Calculated properties

Sc₅Rh (space group Cmcm) | DFT-PBE | volumetric mass density 4.05 g/cm³ | crystal binding energy relative to isolated atoms 4.70 eV atom⁻¹ | density of states at the Fermi energy 1.37 per eV per atom